Computed values

Crystal; Space group; Case; Theory; Remark; Result
SiF₃/CoSi₂(111) (Si-terminated); -; -; RPBE//rev-vdW-DF2; the same calculation in rev-vdW-DF2 missed its lab check; formation energy relative to HF(g), SiH₄(g) and H₂(g) -3.85 eV
[GeF(OH)₃(H₂O)] dissolved in water; -; trigonal bipyramidal, singlet; ωB97M-V/SMD//B3LYP-D4 with no outer waters; -; "intrinsic atomic orbital partial charge on germanium 1.80 e; partial charge of the coordinated fluorine atom in the intrinsic atomic orbital basis -0.62 e; average IAO charge per hydroxide ligand -0.46 e; OH2 ligand group charge from intrinsic atomic orbital analysis 0.20 e; IAO charge on the most positive H 0.445 e"
silicon (100)-(2×1) with a single chlorine on each dimer atom; -; "etch step (*Ge)2(*GeCl)SiCl + HCl(g) → (*Ge)2SiCl2 + *GeHCl (HCl breaking the Si-Ge dimer bond; Ge in place of three of the site's Si neighbours), 1.18 nm² cell"; r²SCAN+rVV10; not checked against measurements; "adsorption energy E_ads prior to reaction, with negative values for exothermic adsorption -0.18 eV; ΔE_rxn (separated reactants → product) 0.05 eV"
scandium trialuminide; -; (221) face, L12 structure, unreconstructed, vicinal to (111), second lowest-energy edge termination in PBEsol at midway chemical potentials, whose least coordinated atom is Al with 7 neighbours, with 0.33 fewer Sc atoms per period than the crystal and its terraces would have; GGA-PBEsol; not checked against measurements; electron work function 4.16 eV
bare Rh(111); -; O atom (bonded to H and C) of intact adsorbed HCOOH, coverage 1.01 per nm²; r²SCAN ΔSCF on r²SCAN+rVV10 geometries; at best metastable, as a reacted form is lower; O 1s core-electron binding energy (CEBE) from EF on a scale anchored to one measured line 533.25 eV
amorphous InGaZnO4 (cooled at 3 K/ps); -; O atom (bonded to 1 In, 1 Ga and 2 Zn at 1.86 to 2.23 Å), defect-free, quenched sample 2; r²SCAN with semicore states; "such values missed their lab check; a learned potential made the glass"; C_Q (e²qQ/h) of ¹⁷O 3.20 MHz
free-standing HfO₂ slab (parent phase: polar orthorhombic Pca21, orientation: (111), cation layers: 4); -; polar axis c, 1×2 cell, with 1 × (O²⁻ added on the positive face and O²⁻ taken off on the negative face) per 90 Å² cell; r²SCAN+rVV10; "not checked against measurements; the k-mesh can miss a band edge"; "Eea relative to the bulk conduction-band edge (positively polarised face) 2.66 eV; electron affinity of the P− face measured from the bulk EC 2.30 eV"
gaseous Ru(C6H6)2; -; name: bis(benzene)ruthenium; binary-encounter-Bethe (BEB) theory on Hartree-Fock orbitals with an ωB97M-V threshold; "not checked against measurements; Hartree-Fock's electronic state may differ from DFT's"; "Maxwell-averaged electron ionisation rate coefficient ⟨σv⟩ at Te = 2 eV 2.2e-15 m³/s; Maxwell-averaged electron ionisation rate coefficient ⟨σv⟩ at Te = 3 eV 1.1e-14 m³/s; Maxwell-averaged electron ionisation rate coefficient ⟨σv⟩ at Te = 5 eV 5.6e-14 m³/s; Maxwell-averaged electron ionisation rate coefficient ⟨σv⟩ at Te = 10 eV 2.5e-13 m³/s"
rutile tin dioxide; P4₂/mnm; tungsten at an interstitial site; DD-RSH-CAM; this charge state isn't settled; "nearest-neighbour W–O distance, charge state +4 1.83 Å; nearest-neighbour W–O distance, charge state +3 1.90 Å"
wurtzite-structure GaN with 8.33% of its cation sites occupied by Sc; -; (0001) film at +3% biaxial strain, one quasi-random Ga44Sc4N48 cell; r²SCAN+rVV10; -; "mass density ρ 5.642 g/cm³; effective frequency of polar phonons polarised perpendicular to c 508 cm-1; effective polar phonon frequency parallel to c 486 cm-1"
bare InP(110) following chlorine adsorption, 12.2 × 10¹⁴ cm⁻² Cl added; -; removal of one surface atom as InCl(g), 1.47 nm² cell; RPBE//r²SCAN+rVV10; "not checked against measurements; a rebuilt layer, which a real surface needn't reach; an upper bound"; energy required for removal at the least strongly held site found, any ligands being taken from the surface 0.99 eV
self-trapped holes (a peroxide at charge +2) in amorphous In-Ga-Zn oxide (In:Ga:Zn = 1:1:2); -; on atoms within a few Å of an O site at the top of the valence band, originally bonded to Zn at 1.93 Å, In at 2.13 Å, Zn at 2.15 Å, In at 2.45 Å, Fermi level at the conduction band minimum, against the perfect film; r²SCAN; "a learned potential made the glass; not checked against measurements, and a related check on crystals missed; one site in one model; includes a lasting rearrangement of the glass; the holes would rather be in the valence band"; E_form, charge state +2 3.56 eV
gaseous BCl2(OMe); -; name: dichloro(methoxy)borane; ωB97M-V//ωB97X-D3(BJ); -; E(cation//cation) − E(cation//neutral) -0.51 eV
non-crystalline SiCN hydrogenated to 39 at.% H (cell formula Si₃₆N₂₂C₂₈H₅₄); -; one Ar atom, at one cell's bottleneck, centred 2.02 Å from the nearest atom of the undisturbed glass, closest contact Ar to H 2.22 Å; PBE0-D3(BJ) on r²SCAN+rVV10 geometries; "not checked against measurements; the glass is a bond-switching model"; "ETS − E_gas for permeation (TS: highest point of the easiest path through the glass, gas: free-gas reference state) 0.54 eV; migration energy Em (deepest site to the peak of the lowest-barrier path across the glass) 0.63 eV"
gaseous ZnMe(CH2tBu); -; name: methyl(neopentyl)zinc; binary-encounter-Bethe (BEB) theory on Hartree-Fock orbitals with an ωB97M-V threshold; not checked against measurements; "σ_max (total electron-impact ionization) 19.2 Å²; electron kinetic energy at the ionisation cross-section peak (E_peak) 76 eV"
the gas-phase oxidative addition IrCl(CO)2 + SiH2Cl2 → Ir(SiH2Cl)Cl2(CO)2; -; -; transition-state theory with Eckart tunneling on r²SCAN-D4//ωB97X-D3(BJ); "the same calculation in ωB97M-V missed its lab check on rates; overstated, as the saddle lies below the reactants; may be far slower at low pressure"; "log10 of the bimolecular rate constant in cm³/(molecule·s) at 100 °C (high-pressure limit) -11.2; log10 of the bimolecular rate constant in cm³/(molecule·s) at 200 °C (high-pressure limit) -12.2; log10 of the bimolecular rate constant in cm³/(molecule·s) at 300 °C (high-pressure limit) -12.8; log10 of the bimolecular rate constant in cm³/(molecule·s) at 400 °C (high-pressure limit) -13.2"
reaction Hacac* → acac* + H* on Co/Si-terminated CoSi(100); -; Hacac: acetylacetone (enol), acac: acetylacetonate; optB88-vdW//rev-vdW-DF2; not checked against measurements; energy change of the surface reaction, each species adsorbed on its own -0.30 eV
substitutional S on the Ru site at the RuAl(110)/Ti(0001) coincidence interface; -; substituting for Ru 0.1 Å from the interface plane, one solute atom per 1.26 nm², matched at 10:18 surface cells, rotated by 5.3°, Ti strained by -2.2% and -4.2%; r²SCAN; "not checked against measurements; an idealized interface, with no sites tried inside the Ti; the solute relaxes over 1 Å off that site"; segregation energy from substitutional solution in the RuAl bulk (negative when the solute is bound) -0.98 eV
amorphous In-Ga-Zn oxide (In:Ga:Zn = 4:1:1); -; "In atom (bonded to 5 O; to 6 O without the defect; 2.56 Å from the defect) at interstitial H (charge +1; as a hydroxyl; nearest metals Ga at 2.4 Å, In at 2.6 Å, In at 2.6 Å, In at 2.9 Å and Ga at 3.2 Å)"; LAK on r²SCAN geometries; "such values missed their lab check, which had only other elements; a learned potential made the glass"; ¹¹⁵In quadrupolar coupling constant C_Q -130 MHz
hydroxylated α-Al₂O₃ (0001) facet with bridge-bonded OH at a surface concentration of 15.3/nm²; -; "C atom (in C3H7Cl2Si; bonded to 2 H and 2 C) of the adsorbed product of the step O-H* + Si(nPr)Cl3 → O-Si(nPr)Cl2* + HCl, coverage 0.73 per nm²"; PBEsol ΔSCF on r²SCAN+rVV10 geometries; "not checked against measurements; the product may have lower forms"; core-level C 1s binding-energy shift (relative to C bonded to 2 H and 2 C in gaseous Si(nPr)Cl3) -2.12 eV
reaction Ru(PhEt)(chd)(g) + 8 O2(g) → Ru(s) + C6H6(g) + 8 CO2(g) + 6 H2(g); -; PhEt: ethylbenzene, chd: 1,3-cyclohexadiene; rev-vdW-DF2; this method missed its lab check, putting depositions too far uphill; "reaction energy (electronic) -31.42 eV; reaction free energy ΔG(T = 200 °C, pi = 1 bar for each gas) -35.76 eV; reaction free energy ΔG(T = 300 °C, pi = 1 bar for each gas) -36.47 eV; reaction free energy ΔG(T = 400 °C, pi = 1 bar for each gas) -37.20 eV"
FeSi-type ruthenium monosilicide; -; arsenic substituting for silicon, in the growth that favours it most, with chemical potentials relative to the elements of -0.67 eV for As and -1.32 eV for Si; r²SCAN with HSE06 band edges; "an unsure finite-size correction; not checked against measurements"; "formation energy at the VBM for charge state +1 0.28 eV; defect formation energy E^f for a mid-gap Fermi level 0.65 eV"
AlMe3 adsorbed on amorphous SiO2 with 4.1 F per nm²; -; coverage 0.69 per nm², intact; RPBE-D3//r²SCAN+rVV10; "not checked against measurements; one small patch, and a learned potential made the glass; the surface is metastable, as it has a lower form; at best metastable, as a reacted form is lower in r2SCAN+rVV10"; E_ads (vs. ½ Al2Me6) -0.02 eV
a-GaZnO (Ga:Zn = 1:2); -; Ga atom (bonded to 4 O at 1.83 to 1.89 Å), defect-free, quenched sample 1; HSE06 on r²SCAN geometries; "such values missed their lab check; a learned potential made the glass"; ⁷¹Ga quadrupolar coupling constant C_Q 17.1 MHz
dissociative attachment process e + SiH₂FBr → Br + SiH₂F⁻ in the gas phase; -; -; B2GP-PLYP-D3(BJ)//ωB97X-D3(BJ); not checked against measurements; thermodynamic threshold energy at 0 K 2.74 eV
F⁺ fragment ion production via e⁻ + CH₂FCHF₂ → CH₂FCHF + F⁺ + 2e⁻ in the gas phase; -; parent molecule: 1,1,2-trifluoroethane; ωB97M-V//ωB97X-D3(BJ); -; thermodynamic threshold energy at 0 K 22.49 eV
In-Ga-Zn oxide (amorphous, 10:1:1 metal atomic ratio); -; O atom (bonded to 2 In, 1 Ga and 1 Zn at 1.82 to 2.17 Å), defect-free, quenched sample 1; LAK on r²SCAN geometries; "such values missed their lab check; a learned potential made the glass"; C_Q (e²qQ/h) of ¹⁷O -2.00 MHz
clean Ir(111); -; "Ge atom (in Cl3Ge; bonded to 3 Cl, and to Ir of the surface) of reacted GeCl4 (split into Cl3Ge (on Ir) and Cl (on Ir)), coverage 0.98 per nm²"; RPBE ΔSCF on r²SCAN+rVV10 geometries; "not checked against measurements; a 3p hole stands in for the 3d one; other products may be lower"; shift in Ge 3d5/2 core ionisation energy (binding energy plus adsorbate-free surface work function) relative to germanium attached to 4 Cl in GeCl₄ gas -3.38 eV
In-Ga-Zn oxide (amorphous, 1:3:6 metal atomic ratio); -; "Zn atom (bonded to 5 O; 2.40 Å from the defect) at interstitial H (charge +1; as a hydroxyl; nearest metals Zn at 2.2 Å, Zn at 2.4 Å, Zn at 2.4 Å, Ga at 2.6 Å and Zn at 2.8 Å)"; r²SCAN; "such values missed their lab check; a learned potential made the glass; includes a lasting rearrangement of the glass"; "⁶⁷Zn quadrupolar coupling constant C_Q 21.9 MHz; asymmetry parameter of the nuclear quadrupole interaction 0.25"
isolated system of one neutral boron atom and one neutral platinum atom; -; lowest electronic state found, the interaction energy over the bare nuclei's repulsion; scalar-relativistic r²SCAN; not checked against measurements; "screening function of the repulsive pair potential at 0.5 Å 0.0545; screening function of the repulsive pair potential at 0.6 Å 0.0369; screening function of the repulsive pair potential at 0.7 Å 0.0250"
β-silicon nitride; -; hydrogen-titanium pair (Hᵢ–Ti_Si), charge -2, spin 1/2, about Cs symmetry, nucleus: Si with 4 N at 1.69 to 1.76 Å, 3.28 Å from the atom with the most spin, mean of 2 alike; HSE; -; "Voronoi spin population of the atom 0.005 electrons; s-orbital spin population in the atom's PAW sphere 0.003 electrons; spin-up minus spin-down p occupation in the atom's PAW sphere 0.002 electrons"
AlN(10-10) surface with every top-layer Al capped by one NH₂ and every top-layer N capped by one H; -; "reaction N-AlMe2* + NH3 → N-AlMe(NH2)* + CH4 (co-reactant's ligand exchange; following N-H* + AlMe3 → N-AlMe2* + CH4; the grafted Al is bonded to one N and one NH2 of the surface), 0.93 nm² cell"; rev-vdW-DF2//r²SCAN+rVV10; "r2SCAN+rVV10 missed its lab check on barriers; a higher saddle may lie on the way"; "energy barrier measured from the adsorbed state 1.54 eV; TS energy vs. separated reactants 1.20 eV; reverse barrier from the adsorbed products 1.91 eV"